First-principles data

PBE0-D3(BJ) on r2SCAN+rVV10 geometries run on La2Si2O7 (amorphous), reaction La-O + H2O → La-OH + H-O of one molecule with one La-O bond, for cleavage of one typical La–O bond of length 2.64 Å, La center bound to 8 O, departing O bound to 1 Si and 3 La, angles at O of 94°, 98° and 113° to the bond (remark: barely checked against measurements; a learned potential made the glass; other bonds change too; probably about 0.2 eV too low, to judge by coupled cluster on molecules; the search is unsure in glasses with a metal; the attacked bond doesn't fully break; a higher saddle may lie on the way) finished: transition-state energy relative to the gas-phase molecule and pristine glass = 0.37 eV, transition-state energy above the molecule's lowest state beside the bond = 1.23 eV
DFT (PBEsol) run on Si at the coincidence interface of Mo(110) with Si-terminated 3C-SiC(111), area per solute 0.84 nm², supercell with 6:5 surface cells, rotation angle 19.5°, in-plane strains in SiC of 2.3% and 0.2% (remark: not checked against measurements; an idealized interface, with no sites tried inside the SiC) finished: solute segregation energy to the lowest-energy site from a substitutional site in bulk Mo (negative if bound) = -0.44 eV